Simulation summary

Ca adatom defect in free-standing monolayer WSe₂ (2H phase); rev-vdW-DF2 (remark: not checked against measurements); formation energy for charge state q = 0, with μ_Ca from face-centered cubic Ca: 0.97 eV
(NH₂)_Te in free-standing monolayer 2H-MoTe₂; rev-vdW-DF2 (remark: a lower bound, as the guest's own compounds aren't counted; not checked against measurements); zero-charge formation energy under molybdenum-rich conditions, with nitrogen from N₂ gas and hydrogen from H₂ gas: 0.22 eV; zero-charge formation energy under tellurium-rich conditions, with nitrogen from N₂ gas and hydrogen from H₂ gas: 0.49 eV
yttrium on the boron site in freestanding monolayer h-BN; HSE (remark: depends on the cell's size; a lower bound, as the guest's own compounds aren't counted; not checked against measurements); neutral defect formation energy under B-rich conditions, with μ_Y referenced to hcp Y: 2.93 eV; neutral defect formation energy under N-rich conditions, with μ_Y referenced to hcp Y: 0.26 eV
Lu on Mo's site in free-standing monolayer 2H-MoS2; r2SCAN+rVV10 (remark: a lower bound, as the guest's own compounds aren't counted; not checked against measurements); neutral defect formation energy under Mo-rich conditions, with μ_Lu referenced to hcp Lu: 0.66 eV; neutral defect formation energy under S-rich conditions, with μ_Lu referenced to hcp Lu: -2.11 eV